hydroxylated α-cristobalite SiO2(101) surface with a single-silanol density of 4.9 OH/nm², etch step (*NH)2(*O)SiF + HF(g) + HF(g) → (*NH)(*O)SiF2···*NH2 + HF(g) (HF adding across the Si-N back bond, with a second HF as the proton's relay; NH in place of two of the site's O neighbours), 1.63 nm² supercell by ωB97M-V//r²SCAN+rVV10 with a CCSD(T) cluster correction (remark: not checked against measurements; a better way to the gas may need less) → desorption energy of the gaseous reaction product 0.59 eV